Calculated properties

HSE06@PBE predicts that O$_{2}$Si [Pna2$_{1}$] (uniaxially strained by +3% along [001]) has a calculated bandgap of 7.30 eV. In experiments on unstrained O2Si (amorphous, fused silica), the band gap is 8.9 eV.
HSE06@PBE gives BaBr$_{6}$Cs$_{4}$ [R$\bar{3}$c] a calculated bandgap of 5.38 eV.
GGA-PBE predicts that Tl3SbS3 [R3m] (+0.75% uniaxial strain along [11-20]) has a calculated bandgap of 1.17 eV. As measured, unstrained Tl3SbS3 (R3m) has a band gap of 1.48 eV (direct).
LAK gives BaZnNF [P4/nmm] a calculated bandgap of 2.09 eV.
r2SCANh predicts that InGaAs2 [P3m1] (on the lattice of InGaSb2) (remark: doubtful: the k-mesh, or the interpolation on it, may be too coarse) has a calculated bandgap of 0.21 eV. In the lab, Ga0.5In0.5As (alloy) shows a band gap of 0.8 eV (polycrystal, 100 K, direct, n = 5e16 to 2.5e18 cm-3, photoconductivity).
WC gives rhombohedral GeTe ((0001) biaxial strain, ε = -0.8%) a calculated bandgap of 0.33 eV. In experiments on unstrained GeTe (R3m), the optical gap is 0.5 eV.
B3LYP predicts that ordered Cd$_{0.5}$Hg$_{0.5}$S$_{0.5}$Se$_{0.5}$ [P3m1] has a calculated bandgap of 1.00 eV.
GW (G₀W₀@PBEsol) gives AuCl$_{6}$Na$_{2}$Y [Fm$\bar{3}$m] (at p = 6 GPa) a calculated bandgap of 3.22 eV.
LDA gives an ultrathin sheet of MoSe$_{2}$ a calculated bandgap of 1.62 eV.
HSE06@PBE predicts that ISe [Aea2] has a calculated bandgap of 1.74 eV.
GGA-PBEsol predicts that Na2MgHg [P63/mmc] has a calculated bandgap of 0.00 eV.
HSEsol predicts that Al$_{4}$LuO$_{8}$Sc [C2/m] (in the unit cell of LuScFe$_{4}$O$_{8}$) has a calculated bandgap of 0.00 eV.